Calculated properties

second transition state in the aqueous cleavage of the Si-O bond of Si(CH3)2(OH)-OSi(OH)3 (a cluster model of a low-k organosilicate) by HF with HCl, 3 further explicit waters, etchant at 1 mol/L, its parts already together, associative path; at this point: Si-O breaks and 2 H transfers by ωB97M-V/SMD//B3LYP-D4 => Si–O(leaving group) Wiberg bond index 0.35, partial charge on the central Si from IAO population analysis 1.72 e, IAO atomic charge on the departing O atom -0.93 e
TaAl3 in I4/mmm, D0₂₂ structure, equibiaxial tensile loading of the (110) plane, plane normal stress-free by DFT (PBEsol) => mean in-plane true stress σ_∥ (biaxial ε = 12%) 22.9 GPa
(10-10)-cut slab of B4 (wurtzite, P63mc) ZnO with 6 cationic layers and vacuum on both sides, 2×1 cell, bare faces, 2 nitrogen in place of oxygen and 1 oxygen vacancy per 34 Å² cell, dopants in the second cation layer by r²SCAN+rVV10 (remark: this method missed its lab check; unsure, as the film's gap is nearly or fully closed in r2SCAN+rVV10 with the dopants in the middle) => energy of segregation from the center of the slab (negative if exothermic) -0.235 eV per N
reaction Ti(CH3CH(CH3)O)2* + H* → Ti(CH3CH(CH3)O)* + CH3CH(CH3)OH* on Si/Ti-terminated C54-TiSi2(131) (axes a < b < c) by r²SCAN+rVV10//rev-vdW-DF2 (remark: the same calculation in rev-vdW-DF2 missed its lab check; no saddle was found on the path) => ΔE_max of the proposed path vs. separately adsorbed reactants 2.16 eV
C₃≡Si• centre near the nitrided SiO2/4H-SiC interfaces on the polar faces, 0.7 Å into the 4H-SiC from interface 1, the Si face, (0001), of 4H-SiC against nitrided SiO2, total charge 0, reaction: Si• + HCl → Si-Cl + H by RPBE (remark: one path at one site in one model; not checked against measurements) => forward activation energy 0.27 eV, reverse barrier 0.39 eV, energy change of the reaction (products minus reactants) -0.12 eV
inward diffusion of P at the Sc-terminated ScSi(010) surface, axes c < a < b, 1.7 P atoms/nm², from its most stable site on the surface to that 2.15 to 4.3 Å deep by RPBE + harmonic transition-state theory on rescaled rev-vdW-DF2 geometries and vibrations (remark: not checked against measurements; run without spin, though it may be magnetic; the saddle leads to a state with a displaced host atom) => decadic logarithm of the 200 °C rate coefficient in s⁻¹ -27.5, decadic logarithm of the 300 °C rate coefficient in s⁻¹ -20.6, decadic logarithm of the 400 °C rate coefficient in s⁻¹ -15.7
the gas-phase ion-pair formation e⁻ + Co(acac)(C2H4) → Co(acac)⁻ + C2H4⁺ + e⁻, acac: acetylacetonato by ωB97M-V//ωB97X-D3(BJ) (remark: not checked against measurements) => thermodynamic threshold (T = 0 K) 11.48 eV
BN in F-43m, nickel at the boron position (Ni_B), charge +1, spin 1, about Cs symmetry, nucleus: N with 3 B at 1.53 to 1.55 Å and 1 Ni at 1.77 Å, 1.77 Å from the atom with the most spin by DD-PBE0 on HSE06 geometries => ¹⁴N isotropic hyperfine coupling constant 9.04 MHz, axial part b of the ¹⁴N hyperfine interaction (A∥ = a_iso + 2b) 7.26 MHz, ¹⁴N NQCC 0.42 MHz, site spin magnetisation (Voronoi-cell integration) 0.253 electrons
a-InZnO (In:Zn = 1:1), In atom (bonded to 5 O; 2.11 Å from the defect) at an O vacancy holding one H (charge -1; as H on metal; the missing O was bonded to 1 In and 2 Zn; nearest metals Zn at 1.7 Å, Zn at 1.9 Å, In at 2.1 Å, Zn at 3.3 Å and Zn at 3.5 Å) by DFT (r2SCAN) (remark: such values missed their lab check, which had only other elements; a learned potential made the glass; it may ionize in a larger cell; metals trap two of the electrons, and in HSE06 such forms are almost never as stable as charge +1; the sign means little, as η is near 1) => ¹¹⁵In quadrupolar coupling constant C_Q 249 MHz, electric-field-gradient (EFG) asymmetry η 0.90
amorphous In-Ga oxide (In:Ga = 2:1), O atom (bonded to 1 In and 2 Ga; 3.90 Å from the defect) at interstitial H (charge +1; as a hydroxyl; nearest metals In at 2.6 Å, In at 2.8 Å, In at 2.8 Å, Ga at 3.3 Å and In at 3.6 Å) by DFT (r2SCAN) (remark: not checked against measurements; a learned potential made the glass; without the cell's charged background, about 0.2 eV higher per unit of positive charge; with the core hole its sign may differ) => O 1s binding energy shift without final-state effects, relative to the O average in the defect-free film 0.13 eV, initial-state O 1s core-level binding energy shift relative to the same atom in the defect-free structure -0.04 eV
clean (110) surface of copper, N atom (in NH2; bonded to 2 H, and to 2 Cu of the surface) of the adsorbed product of the step NH3 → NH2* + H* (NH3 dissociates at a bond to H), surface coverage 0.93 nm⁻² by PBEsol ΔSCF on r²SCAN+rVV10 geometries (remark: the product may have lower forms) => E_B(N 1s) (E_F = 0, calibrated to one experimental line) 397.69 eV
zinc-blende GaAs in F-43m, defect pair of boron at the gallium position and a gallium antisite on the arsenic site (B_Ga–Ga_As), charge +1, spin 1/2, about Cs symmetry, nucleus: B with 1 Ga at 2.09 Å and 3 As at 2.14 to 2.16 Å, part of the defect, 2.09 Å from the atom with the most spin by PBEsol on HSE06 geometries (remark: probably depends on the cell's size) => isotropic ¹¹B hyperfine coupling constant -6.58 MHz, b(¹¹B) (A∥ = a + 2b) -0.24 MHz, nuclear quadrupole coupling constant of ¹¹B -0.89 MHz, site spin magnetisation (Voronoi-cell integration) 0.001 electrons